Our DFT code (PBEsol) predicts that Si: silicon with 1 B and 1 Si added, structure 70493e has an energy difference ΔE with respect to the starting configuration of -0.24 eV.
In experiments on RhF3 (R-3c), the formation enthalpy is -1.557 eV/atom (298 K). r2SCAN+rVV10 gives rhombohedral RhF3 in R-3c a heat of formation of -1.8 eV atom⁻¹.
r2SCAN meta-GGA predicts that PbLu3V4O16 in I-42d has a volume per atom of 13 Å^3/atom.
r2SCAN meta-GGA gives Tl2Cu9Se6 in P422 a theoretical density of 7.57 g/cm^3, a formation energy with respect to competing phases of 49 meV atom⁻¹, a crystal binding energy relative to isolated atoms of 3.39 eV atom⁻¹ and a density of states at the Fermi level of 0.35 per eV per atom.
r2SCAN+rVV10 gives tetragonal SrCaBe4As4 in P4/mmm a heat of formation of -0.7 eV atom⁻¹.
r2SCAN meta-GGA gives rhombohedral LiHf(CN2)N in R-3m a calculated min. direct gap of 3.13 eV.
Quantum ESPRESSO (PBE) gives a layer of wurtzite-phase Al3GaN4 10 micrometres thick containing 2 × 10¹⁵ dopants per cubic centimetre a breakdown voltage of 3320 V, a peak breakdown field of 3.53 MV/cm, a log10 of the tunneling current at the breakdown voltage of -8.43 A/cm², an electric field for an electron ionisation coefficient of 10⁴ cm⁻¹ of 5.21 MV/cm and an electron drift speed at breakdown of 1.02 10⁷ cm/s.
HSE06 hybrid DFT gives cubic Rb3TaS4 in I-43m a calculated min. direct gap of 3.56 eV.